Computed values

Task: estimate the DFT (r2SCAN) result for Y2ZnTiO6 (R3).
Answer: frequency of the highest phonon mode 709 1/cm, maximum longitudinal phonon frequency at the Gamma point 708 1/cm, mean vibrational frequency 336 1/cm, Debye temp. (from avg. phonon frequency) 644 K, largest frequency gap in the phonon band structure 33 1/cm and ZPE 62.4 meV per atom